Calculated properties

cubic Co2FeAl (space group Fm-3m, #225) (+1.5% [001] uniaxial strain) was studied in PBE, where its theoretical density equals 7.129 g/cc, its average nearest-neighbor distance equals 2.476 Å, its shortest center-to-vertex distance in the Co coordination polyhedron equals 2.476 Å, its longest Co bond length in the first coordination shell equals 2.476 Å and its average Poisson strain equals -0.542 %.
orthorhombic ordered In0.75Ga0.25Te0.5Se0.5 (space group F222, #22) (+0.75% biaxial strain parallel to (010)) was studied in PBE, where its longest In bond length in the first coordination shell equals 3.571 Å and its strain component in the direction normal to (010) equals -0.494 %.
monoclinic YSc2InN4 (space group P2/m, #10) was studied in PBEsol, where its E_form equals -1.40 eV atom⁻¹.
orthorhombic Al3P2As (space group Imm2, #44) was studied in GFN1-xTB (tight binding), where its bulk modulus K equals 69 GPa.
Within optB88-vdW, Li2TaNbO6 (space group R-3) (remark: doubtful: it includes the strain energy of another functional's geometry) is found to have an E_form of -2.92 eV atom⁻¹.
MoWSSe3 (space group P3m1) (-1.5% uniaxial strain along [0001]) was studied in GLLB-SC, where its electron band mass equals 0.71 m_0.
trigonal InGa3Al2P6 (space group P3m1, #156) was studied in SevenNet-0 (machine-learned potential), where its Voigt–Reuss–Hill shear modulus equals 28.77 GPa, its Young's modulus E in the Hill approximation equals 76.18 GPa, its elastic tensor component C11 equals 114.6 GPa, its elastic tensor component C12 equals 53.35 GPa, its elastic tensor component C13 equals 48.14 GPa and its elastic tensor component C33 equals 120.3 GPa.
In the lab, unstrained CaTiO3 (Pnma) shows a band gap of 3.5 eV (approximate value). rhombohedral CaTiO3 (space group R3m, #160) (in the unit cell of SrTiO3) was studied in GW (G₀W₀@LDA), where its theoretical E_gap equals 4.17 eV.
Within r2SCAN, monoclinic SnSi3CGe3 (space group Pm, #6) is found to have an electronic density of states near the Fermi level (within about 0.2 eV) of 0.118 states/eV per atom.
rhombohedral ScGaO3 (space group R32, #155) (in the unit cell of InGaO3) was studied in revPBE (remark: doubtful), where its orientationally averaged effective hole mass (harmonic average) equals 1.192 m_0.
tetragonal Pb2TiSnO6 (space group P4/mmm, #123) was studied in rSCAN (remark: doubtful: it includes the strain energy of another functional's geometry), where its E_form equals -2.11 eV atom⁻¹.
Within PBE+U, monoclinic Cs2Sb2Co2O7 (space group C2/m, #12) is found to have a V/N of 21.5 Å³/atom.